Computed values

Crystal	Symmetry	Case	Theory	Remark	Result
wurtzite GaN with In on 33.3% of the cation sites	-	(0001) film at 0% biaxial strain, one quasi-random Ga32In16N48 cell	r2SCAN+rVV10	-	density ρ 6.520 g/cm^3; effective polar optical phonon frequency in the plane normal to c 517 cm⁻¹; effective frequency of polar phonons polarized along c 494 cm⁻¹
polar Pca2₁ ZrO₂ containing Mg on 3.12% of cation sites together with compensating O-site vacancies on 1.56% of O sites	-	(001) film, ε_xx = ε_yy = -2%, single SQS cell (Zr₃₁MgO₆₃)	r2SCAN+rVV10	-	density ρ 6.073 g/cm^3; effective polar phonon frequency ω_eff 318 cm⁻¹
solid In2(C7H10F6NO2)2(Me)4 (C7H10F6NO2 has SMILES COCCNCC([O-])(C(F)(F)F)C(F)(F)F)	-	molecular crystal, space group P21/c, 2 formula units per primitive cell	rev-vdW-DF2	-	density ρ 1.946 g/cm^3; lattice parameter along the unique axis 11.953 Å; lowest Γ-point optical phonon wavenumber 19 cm⁻¹
ZrO₂ in the tetragonal P42/nmc structure with Cr replacing 18.8% of the cations, charge-balanced by vacancies on 4.69% of the O sites	-	relaxed lattice parameters and positions (zero stress), one Zr₂₆Cr₆O₆₁ SQS, no configurational averaging	r2SCAN+rVV10	the tetragonal cell is distorted, and is tetragonal only on average	density ρ 5.819 g/cm^3; effective polar phonon frequency ω_eff 281 cm⁻¹
O-deficient, Er-doped monoclinic ZrO₂ (P21/c), 6.25% of cation sites holding Er and 1.56% of O sites empty for charge neutrality	-	+2% biaxial strain relative to the polar phase's (001) plane, lowest-energy orientation for this phase, one Zr₃₀Er₂O₆₃ SQS cell	r2SCAN+rVV10	-	density ρ 5.946 g/cm^3; effective polar phonon frequency ω_eff 346 cm⁻¹
P42/nmc-phase Hf₀.₅Zr₀.₅O₂ (tetragonal)	-	-3% biaxial strain relative to the polar phase's (101) plane, lowest-energy orientation for this phase, one Hf₁₆Zr₁₆O₆₄ SQS cell	r2SCAN+rVV10	-	density ρ 8.523 g/cm^3; effective polar phonon frequency ω_eff 235 cm⁻¹
polar Pca2₁ Hf₀.₅Zr₀.₅O₂ containing Eu on 18.8% of cation sites together with compensating O-site vacancies on 4.69% of O sites	-	relaxed lattice parameters and positions (zero stress), one Hf₁₃Zr₁₃Eu₆O₆₁ SQS, no configurational averaging	r2SCAN+rVV10	the polar phase is strongly distorted; a more distorted form of the stress-free polar phase is lower	density ρ 8.020 g/cm^3; effective polar phonon frequency ω_eff 266 cm⁻¹
monoclinic (P21/c) ZrO2 with Mg on 3.12% of the cation sites and Nb on 6.25% of the cation sites	-	stress-free, one quasi-random Zr29Nb2MgO64 cell	r2SCAN+rVV10	-	density ρ 5.795 g/cm^3; effective polar phonon frequency ω_eff 343 cm⁻¹
Si-doped t-ZrO₂ (P42/nmc, 6.25% Si on cation sites)	-	-3% biaxial strain relative to the polar phase's (111) plane, lowest-energy orientation for this phase, one Zr₃₀Si₂O₆₄ SQS cell	r2SCAN+rVV10	the tetragonal cell is distorted, and is tetragonal only on average	density ρ 5.947 g/cm^3; effective polar phonon frequency ω_eff 266 cm⁻¹
tetragonal (P42/nmc) ZrO2 with Ce on 6.25% of the cation sites	-	clamped to the polar phase's (111) plane at +1% biaxial strain, in its own lowest orientation, one quasi-random Zr30Ce2O64 cell	r2SCAN+rVV10	-	density ρ 6.100 g/cm^3; effective polar phonon frequency ω_eff 196 cm⁻¹
O-deficient, Ba-doped monoclinic HfO₂ (P21/c), 3.12% of cation sites holding Ba and 1.56% of O sites empty for charge neutrality	-	0% biaxial strain relative to the polar phase's (001) plane, lowest-energy orientation for this phase, one Hf₃₁BaO₆₃ SQS cell	r2SCAN+rVV10	-	density ρ 10.116 g/cm^3; effective polar phonon frequency ω_eff 339 cm⁻¹
Mo₃Al intermetallic	Pm-3n, cubic	random distribution of molybdenum vacancies, 6.2 defects per 100 lattice sites, i.e. 8% of the Mo sublattice	PBEsol	-	density ρ 8.31 g/cm^3; volumetric strain with respect to the ideal crystal with an equal number of sites (error bar of at least 0.5 percentage points) -1.7 %